| crystal | symmetry | functional | remark | E_mix (ref. CaPt3Al2 and CaAu3Al2, both P6/mmm) [meV per atom] |
|---|---|---|---|---|
| Ca2Pt3Au3Al4 | Cmmm | r2SCAN | doubtful: the cell and its end members may not have kept one structure | 22.95 |
| Ca2PtAu5Al4 | Cmmm | PET-OMAD-S (machine-learned potential) | doubtful: the cell and its end members may not have kept one structure | 7.118 |